Computed values

We ran r²SCAN on an O atom (bonded to 3 In and 1 Ga at 1.93 to 2.34 Å) in amorphous InGaZnO4 with a low mass density of 5.53 g cm⁻³ (melt-quench model no. 7, without defects) (remark: such values missed their lab check; a learned potential made the glass) and found that its ¹⁷O quadrupole coupling C_Q (eQV_zz/h) is -1.82 MHz and its asymmetry η_Q of the quadrupole coupling tensor is 0.54. When the reaction O-H* + Hf(NMe2)4 → O-Hf(NMe2)3* + HNMe2 (Hf(NMe2)4 = tetrakis(dimethylamido)hafnium) at a full inhibitor layer of bis(dimethylamino)dimethylsilane (bound by SiMe2(NMe2)2 + H* → SiC4H12N* + C2H7N; 2.1 per nm²), less one molecule per cell, on amorphous SiO2 with 4.1 OH per nm² (1.45 nm² cell, gas at 10 Pa) is calculated with transition-state theory on rev-vdW-DF2//r2SCAN+rVV10 (remark: not checked against measurements; from a constrained structure, not a true saddle; one patch of a glass that a learned potential made; the reference layer relaxed to a lower form; the slab has a lower form; with estimated vibrations), the log10 of the net rate per site in s⁻¹ at 150 °C, ignoring competing reactions is -1.0, the log10 of the net rate per site in s⁻¹ at 250 °C, ignoring competing reactions is -1.8 and the log10 of the net rate per site in s⁻¹ at 350 °C, ignoring competing reactions is -2.4. We ran r2SCAN+rVV10 on a 5-atom In cluster on Si(100)-(2×1), with one H on each dimer atom (lowest heaped or upright form) and found that its d_min(In-In) in the cluster is 2.89 angstrom, its nearest-neighbour distance to surface H is 2.58 angstrom, its net Bader charge of the cluster is 0.39 e, its Hirshfeld-partitioned net spin moment on the supported cluster is 0.8 μB and its cluster–substrate binding energy excluding the relaxation of the detached cluster (positive = bound) is 1.21 eV. We ran GGA-PBEsol on Pt5 cluster on Cu(111) (putative global minimum, unreacted with the surface) (remark: the same calculation in r2SCAN+rVV10 missed its lab check; a larger cell may hold a lower, longer shape) and found that its energy gain per atom on clustering of isolated adatoms (positive if clustering is favourable) is 0.65 eV, its dissociation energy for loss of one atom as an isolated adatom is 1.14 eV, its per-atom energy with the bulk metal as zero is 0.84 eV and its fragmentation energy into adsorbed clusters of 3 and 2 atoms is 1.24 eV. We ran optB88-vdW//rev-vdW-DF2 on the reaction Ru(C2H5)Cp(CO)2* + O* → Ru(CH3CH)Cp(CO)2* + OH* on Ru(0001) precovered with 5.0 O per nm² (supercell area of 1.59 nm²) (remark: the same calculation in rev-vdW-DF2 missed its lab check on clean surfaces' barriers; the clean surface's cell may differ in width) and found that its transition-state energy relative to that on the clean surface, both referenced to the gas phase is 0.96 eV. We ran r2SCAN+rVV10 on CO adsorbed on bare monoclinic HfO2(-111) (coverage 0.76 per nm², intact) and found that its adsorption-induced deformation energy of the surface is 0.05 eV, its adsorbate deformation energy is 0.00 eV, its ΔE_int of the deformed adsorbate and slab is -0.67 eV, its E_c^nl contribution to E_ads is -0.13 eV, its change in zero-point vibrational energy on adsorption is 0.05 eV and its harmonic wavenumber of the highest-frequency adsorbate mode is 2228 cm^-1.